First-principles data

Q: What does r²SCAN give for LaPtIn₄ (space group P4/mmm)?
A: The density is 9.15 g/cm³, the energy above competing phases is 129 meV/atom, the cohesive energy is 3.77 eV/atom and the states at Fermi level is 0.40 per eV per atom.

Task: estimate the GGA-PBE result for Hf2WO7 (space group P-1).
Answer: calculated least direct gap 2.93 eV